First-principles data

adsorbate-free Pt (111) facet, surface Pt atom (bonded to 9 Pt, and to N and Hf of the adsorbate; 0.3 Å above the adsorbate-free surface's top heavy atom) beside the adsorbed product of the step Hf(NMe2)4 → Hf(NMe2)3* + NMe2*, surface concentration Γ = 0.94 nm⁻² by RPBE ΔSCF on r2SCAN+rVV10 geometries (remark: its lab check passed, but had no case like this; the program warned about the relaxation's electronic state; the product may have lower forms) → Pt 4f7/2 binding energy (referenced to the Fermi level, calibrated to one measured line) 71.27 eV, E_B(Pt 4f7/2) − E_B(substrate Pt 4f7/2) 0.20 eV